Calculated properties

r2SCAN meta-GGA predicts that tetragonal ordered Ta₀.₅Nb₀.₅C (No. 123) has an average DOS within approximately ±0.4 eV of the Fermi level of 0.326 states/eV per atom and a relative energy vs. R-3m ordering of 3.705 meV atom⁻¹.